Computed values

Compound, Space group, Case, Functional, Remark, Residual resistivity of one spin channel alone (spin parallel to the starting moments) [μΩ cm], Residual resistivity of one spin channel alone (spin antiparallel to the starting moments) [μΩ cm]
cobalt aluminide, "Pm3̄m, cubic", "O atoms randomly occupying interstitial sites, 2.8 per 100 host sites, ferromagnetic initial configuration, static lattice, directionally averaged", r2SCAN + Kubo-Greenwood on PBEsol geometries, "not checked against measurements; some moments ended antiparallel, which may not be the lowest order; the interstitials may not be on their most stable site; another site could change it twofold or more; this functional tends to overestimate metals' moments", 200, 190
trinickel aluminide, "Pm3̄m, cubic", "Al randomly substituted for Ni, defect concentration 4% on the Ni sublattice, 2.9 per 100 sites overall, FM starting configuration, frozen lattice, orientationally averaged", PBEsol + Kubo-Greenwood, "the extrapolation to zero broadening is over 20% unsure; spin-orbit coupling, which is left out, would probably raise it; any ferromagnetism of this host is weak, and may not be real", 40, 57